tetragonal Ag2RbCsBr6 [I-4m2] was studied in PBEsol+D3(BJ) (remark: doubtful: it includes the strain energy of another functional's geometry), where its energy of mixing from RbAgBr3 and CsAgBr3 in the I4/m structure equals -3.195 meV/atom.